* HgCrMoF6 [P-31c]: r²SCAN+U Cr atomic magnetic moment μ(Cr) 2.43 μB, Mo atomic magnetic moment μ(Mo) 1.77 μB, F atomic magnetic moment μ(F) 0.04 μB
* RbCeCuBr6 [P-1]: r²SCAN+rVV10 Ce atomic magnetic moment μ(Ce) 0.73 μB, Cu atomic magnetic moment μ(Cu) -0.40 μB
* GdPuBr6 [C2]: r²SCAN+rVV10 Gd atomic magnetic moment μ(Gd) 6.96 μB, Pu atomic magnetic moment μ(Pu) -4.79 μB
* V10Si6N [P-31m]: r2SCAN meta-GGA N atomic magnetic moment μ(N) -0.03 μB
* Rb2LiPuF6 [Fm-3m]: r2SCAN meta-GGA Pu atomic magnetic moment μ(Pu) 4.34 μB
* TlSrPuBr6 [P-31c]: r²SCAN+U Pu atomic magnetic moment μ(Pu) 4.81 μB
* CrFe4Pt [F-43m]: r2SCAN meta-GGA Cr atomic magnetic moment μ(Cr) -3.45 μB, Fe atomic magnetic moment μ(Fe) 2.73 μB, Pt atomic magnetic moment μ(Pt) 0.34 μB
* PdRhGeO6 [P42nm]: r2SCAN meta-GGA Rh atomic magnetic moment μ(Rh) 0.44 μB
* Mn2FeS4 [Imma]: r2SCAN meta-GGA Fe atomic magnetic moment μ(Fe) -3.65 μB
* Rb2NaMnF6 [I4/mmm]: r²SCAN+U Mn atomic magnetic moment μ(Mn) 3.30 μB
* V5MnFe6 [Cmmm]: r2SCAN meta-GGA Mn atomic magnetic moment μ(Mn) 3.17 μB
* Y4GaSb [C2/c]: r2SCAN meta-GGA Ga atomic magnetic moment μ(Ga) -0.05 μB, Sb atomic magnetic moment μ(Sb) -0.05 μB
* Na2CuHgF6 [P21/c]: r2SCAN meta-GGA Cu atomic magnetic moment μ(Cu) 0.76 μB
* VP4O12 [P21]: r²SCAN+U V atomic magnetic moment μ(V) 0.81 μB
* CrSnSe3 [R-3]: r²SCAN+rVV10 Cr atomic magnetic moment μ(Cr) 2.98 μB, Sn atomic magnetic moment μ(Sn) 0.03 μB, Se atomic magnetic moment μ(Se) -0.09 μB
* Ba4Y2Cu5PdO14 [Pmmm]: r²SCAN+U Pd atomic magnetic moment μ(Pd) 0.39 μB
* perovskite EuNiO3 [Pnma]: r²SCAN+U Eu atomic magnetic moment μ(Eu) 6.01 μB, Ni atomic magnetic moment μ(Ni) 1.16 μB
* Ag3MoI2Br6 [C2/m]: r²SCAN+U+rVV10 Mo atomic magnetic moment μ(Mo) 2.20 μB, I atomic magnetic moment μ(I) -0.18 μB
* Ca5Pd2Si [I4/mcm]: r2SCAN meta-GGA Si atomic magnetic moment μ(Si) 0.06 μB
* La6RuIn2 [P-62m]: r2SCAN meta-GGA In atomic magnetic moment μ(In) -0.05 μB
* Na3Ce2NpSe6 [C2/m]: r²SCAN+rVV10 Ce atomic magnetic moment μ(Ce) 1.03 μB, Np atomic magnetic moment μ(Np) 3.70 μB
* CuNi2(PO4)2 [P21/c]: r²SCAN+U Cu atomic magnetic moment μ(Cu) -0.70 μB, Ni atomic magnetic moment μ(Ni) 1.71 μB
* LiAmCl4 [I41/a]: r2SCAN meta-GGA Am atomic magnetic moment μ(Am) 5.82 μB
* ZnCoPuO6 [P-31c]: r²SCAN+U Pu atomic magnetic moment μ(Pu) 1.20 μB, O atomic magnetic moment μ(O) -0.07 μB
* CrVSe3 [R-3]: r2SCAN meta-GGA Cr atomic magnetic moment μ(Cr) 3.00 μB, V atomic magnetic moment μ(V) 1.89 μB, Se atomic magnetic moment μ(Se) -0.14 μB
* CsCeMo2O8 [P-3m1]: r²SCAN+U Ce atomic magnetic moment μ(Ce) 0.95 μB
* KTc2O2F9 [P2/c]: r²SCAN+rVV10 Tc atomic magnetic moment μ(Tc) 0.44 μB, O atomic magnetic moment μ(O) -0.09 μB
* CuPd2F11 [Ibam]: r²SCAN+rVV10 Cu atomic magnetic moment μ(Cu) 0.57 μB, Pd atomic magnetic moment μ(Pd) -0.13 μB
* CrCo3Ni [P-1]: r2SCAN meta-GGA Cr atomic magnetic moment μ(Cr) -2.56 μB, Ni atomic magnetic moment μ(Ni) 0.58 μB
* TiVO4 [Pmn21]: r²SCAN+U V atomic magnetic moment μ(V) 0.75 μB
* AgUBr5 [C2/c]: r²SCAN+rVV10 U atomic magnetic moment μ(U) 1.96 μB
* InNpI4 [C2/c]: r²SCAN+rVV10 Np atomic magnetic moment μ(Np) 3.84 μB